First-principles data

| formula | space group | system | method | remark | isotropic ⁶⁹Ga hyperfine coupling a [MHz] | axial ⁶⁹Ga hyperfine coupling b (A∥ = a + 2b) [MHz] |
|---|---|---|---|---|---|---|
| GaN | - | Mn_Ga-N_i associate, charge -1, spin 2, about Cs symmetry, nucleus: Ga with 4 N at 1.92 to 1.96 Å, 3.19 Å from the atom with the most spin, mean of 2 alike | r2SCAN on HSE06 geometries | the isotropic part lacks core polarization; in a test radical the isotropic part was over 25% off the all-electron value | 14.2 | 0.78 |
| monoclinic Ga2O3 | - | F_O-Li_Ga associate, charge 0, spin 1/2, on the Ga site with 4 O at a mean 1.84 Å and the O site with 3 Ga at a mean 1.91 Å, about C1 symmetry, nucleus: Ga with 4 O at 1.83 to 1.86 Å, 3.33 Å from the atom with the most spin | r2SCAN on HSE06 geometries | the isotropic part lacks core polarization; in a test radical the isotropic part was over 25% off the all-electron value | -20.5 | 0.62 |
| zinc-blende GaAs | F-43m | Sn on Ga's site next to a vacancy of As, charge +1, spin 1/2, about Cs symmetry, nucleus: Ga with 3 As at 2.48 to 2.50 Å, with the most spin | PBEsol on HSE06 geometries | this charge is never the stable one; the isotropic part lacks core polarization | 1699 | 52.6 |